[WC] hexagonal CoCu [P-6m2], -2.4% biaxial strain in (11-20), no Poisson relaxation: density of states within about 0.2 eV of the Fermi level = 0.927 states/eV per atom, mean Fermi velocity = 3.412 10⁵ m/s, spin polarisation near the Fermi level = -64.04 %, largest spin moment on one atom = 1.572 μB
[DFT (PBEsol)] rhombohedral HfNb2TaC4 [R3m]: density of states within about 0.2 eV of the Fermi level = 0.299 states/eV per atom
[DFT (PBE)] orthorhombic HfWSi4 [Amm2]: density of states within about 0.2 eV of the Fermi level = 0.569 states/eV per atom
[DFT (PBEsol)] W4Mo [C2/m], +2.4% biaxial strain in the (100) plane, other dimensions held: density of states within about 0.2 eV of the Fermi level = 0.501 states/eV per atom, energy relative to the unstrained cell = 37.97 meV/atom, mean in-plane stress, positive in tension = 15.54 GPa
[DFT (r2SCAN)] trigonal MoTa2 [P-3m1]: density of states within about 0.2 eV of the Fermi level = 0.889 states/eV per atom
[DFT (LDA)] PdPt2Ni [Pmmm], -3.6% uniaxial strain along [010], other dimensions held: density of states within about 0.2 eV of the Fermi level = 1.640 states/eV per atom, mean Fermi velocity = 2.938 10⁵ m/s, largest spin moment on one atom = 0.000 μB
[DFT (PBEsol)] L12 PdCu3 [Pm-3m]: density of states within about 0.2 eV of the Fermi level = 0.381 states/eV per atom
[DFT (PBEsol)] tetragonal Ti2PtAg [P4/mmm]: density of states within about 0.2 eV of the Fermi level = 1.230 states/eV per atom
[DFT (r2SCAN)] Na4RuPtSb4 [C2/m], +2.25% uniaxial strain along [010], other dimensions held: density of states within about 0.2 eV of the Fermi level = 0.345 states/eV per atom
[DFT (r2SCAN)] cubic Pd3Pt [Pm-3m], fixed Fe3Pt cell: density of states within about 0.2 eV of the Fermi level = 1.524 states/eV per atom, mean Fermi velocity = 3.346 10⁵ m/s
[DFT (r2SCAN)] orthorhombic Ta3W2C5 [Immm], -1% (001) biaxial strain: density of states within about 0.2 eV of the Fermi level = 0.361 states/eV per atom
[vdW-DF-cx] SiPdGe [P4/nmm]: density of states within about 0.2 eV of the Fermi level = 0.564 states/eV per atom
[DFT (PBEsol)] orthorhombic PtSi [Pnma]: density of states within about 0.2 eV of the Fermi level = 0.234 states/eV per atom
[GFN1-xTB (tight binding)] trigonal Ge3Si2C [P3m1], -0.5% (0001) biaxial strain: density of states within about 0.2 eV of the Fermi level = 0.096 states/eV per atom, energy relative to the unstrained cell = 0.503 meV/atom, mean in-plane stress, positive in tension = -0.810 GPa
[BLYP] Mg2Zn [P-6m2]: density of states within about 0.2 eV of the Fermi level = 0.373 states/eV per atom
[DFT (PBE)] rhombohedral CuSbTe2 [R3m]: density of states within about 0.2 eV of the Fermi level = 0.370 states/eV per atom
[DFT (r2SCAN)] Y2MnFeO6 [P-6m2], at 16 GPa (remark: not the ground state): density of states within about 0.2 eV of the Fermi level = 0.187 states/eV per atom, spin polarisation near the Fermi level = 36.61 %, largest spin moment on one atom = 3.537 μB
[DFT (PBE)] L12 Ni3Mn: density of states within about 0.2 eV of the Fermi level = 1.015 states/eV per atom, mean Fermi velocity = 2.384 10⁵ m/s, spin polarisation near the Fermi level = 5.65 %, largest spin moment on one atom = 3.148 μB [observed: ordered moment = 3.18 μB (powder, for Mn, ordered, W = 0.905, neutron diffraction)]
[DFT (PBEsol)] monoclinic TaPt2Se4Te2 [C2/m], fixed VPt2Se4Te2 cell: density of states within about 0.2 eV of the Fermi level = 0.684 states/eV per atom
[PBE+D3] monoclinic BeHg2Zn [P21]: density of states within about 0.2 eV of the Fermi level = 0.273 states/eV per atom
[optB86b-vdW] Ti3Hf2C2N3 [I4/mmm], +2.4% biaxial strain in the (001) plane, other dimensions held: density of states within about 0.2 eV of the Fermi level = 0.379 states/eV per atom, energy relative to the unstrained cell = 22.30 meV/atom, mean in-plane stress, positive in tension = 13.47 GPa
[DFT (PBEsol)] Li2Ag4ZnPb [R-3m]: density of states within about 0.2 eV of the Fermi level = 0.277 states/eV per atom
[LAK] orthorhombic NbW6 [Fmmm], -3% strain along [100], no Poisson relaxation (remark: doubtful: the k-mesh, or the interpolation on it, may be too coarse): density of states within about 0.2 eV of the Fermi level = 0.358 states/eV per atom
[DFT (LDA)] tetragonal K2CdHgI6 [P4/mmm], pressurized to 4.5 GPa: density of states within about 0.2 eV of the Fermi level = 0.145 states/eV per atom
[TPSS] trigonal TiSi2C3 [P3m1]: density of states within about 0.2 eV of the Fermi level = 0.337 states/eV per atom
[DFT (PBEsol)] rock-salt ScN [Fm-3m], -1.6% strain applied along the [110] axis: density of states within about 0.2 eV of the Fermi level = 0.031 states/eV per atom, energy relative to the unstrained cell = 3.914 meV/atom, uniaxial stress, positive in tension = -6.691 GPa
[vdW-DF-cx] VMoBr6 [P-31m]: density of states within about 0.2 eV of the Fermi level = 0.603 states/eV per atom, spin polarisation near the Fermi level = 76.30 %, largest spin moment on one atom = 1.844 μB
[DFT (PBE)] hexagonal HfZrN2 [P-6m2], +2.25% (10-10) biaxial strain: density of states within about 0.2 eV of the Fermi level = 0.283 states/eV per atom
[DFT (PBEsol)] trigonal HfCrCN [P3m1], fixed HfMoCN cell (remark: doubtful): density of states within about 0.2 eV of the Fermi level = 0.486 states/eV per atom, mean Fermi velocity = 2.815 10⁵ m/s
[DFT (PBE)] NbO2, isolated sheet: density of states within about 0.2 eV of the Fermi level = 0.749 states/eV per atom
[DFT (r2SCAN)] ZrSnSe4 [Cmmm], at 3 GPa: density of states within about 0.2 eV of the Fermi level = 0.131 states/eV per atom
[DFT (r2SCAN)] CoV2Se4 [C2/m]: density of states within about 0.2 eV of the Fermi level = 0.640 states/eV per atom